Computed values

Pu2Br2F3 (C2/m, #12) by r2SCAN => electron effective mass 29.00 m_e
TiP2O6F2 (P-3) by r2SCAN+rVV10 => electron effective mass 4.10 m_e
RbMgUTe3 (P2_1/m, #11) by r2SCAN+rVV10 => electron effective mass 0.44 m_e
K2TiSe3 (C2/c, #15) by r2SCAN+rVV10 => electron effective mass 1.30 m_e
C13H16O (Cc, #9) by r2SCAN+rVV10 => electron effective mass 2.70 m_e
GaGeBr3 (Cmcm, #63) by r2SCAN+rVV10 => electron effective mass 0.40 m_e
BiMoO4 (Pnc2, #30) by r2SCAN+U => electron effective mass 1.40 m_e
Rb3(O2)2F (Immm, #71) by r2SCAN => electron effective mass 6.90 m_e
HgNpVI6 (P312, #149) by r2SCAN+U+rVV10 => electron effective mass 15.00 m_e
Cs3Sc2PuS6 (C2/m, #12) by r2SCAN+rVV10 => electron effective mass 2.60 m_e
Rb2MgH3F (Immm, #71) by r2SCAN => electron effective mass 0.57 m_e
Rb8Fe2O7 (P2_1/c, #14) by r2SCAN+U => electron effective mass 0.51 m_e
K2PdBr2Cl2 (Cmmm, #65) by r2SCAN+rVV10 => electron effective mass 0.81 m_e
BeAl2B28 (P1) by r2SCAN => electron effective mass 0.81 m_e
CrNbO4 (I-4m2, #119) by r2SCAN+U => electron effective mass 0.57 m_e
C11H13NO4 (P-1, #2) by r2SCAN+rVV10 => electron effective mass 4.20 m_e
Pr3BiO7 (Cmcm, #63) by r2SCAN => electron effective mass 0.73 m_e
C8H30N4O24Sc2 (P-1) by r2SCAN+rVV10 => electron effective mass 12.00 m_e
ZrTeS4 (C2/m, #12) by r2SCAN+rVV10 => electron effective mass 0.46 m_e
Ba3MgGe2 (Ibam, #72) by r2SCAN => electron effective mass 0.34 m_e
CsBH4 (P4_2/nmc, #137) by r2SCAN => electron effective mass 0.66 m_e
CaFeF4 (I4/mcm) by r2SCAN+U => electron effective mass 9.40 m_e
Rb3Ba2NpS6 (C2/m, #12) by r2SCAN+rVV10 => electron effective mass 3.80 m_e
Tl2BaCeSe4 (P2/m) by r2SCAN+rVV10 => electron effective mass 12.00 m_e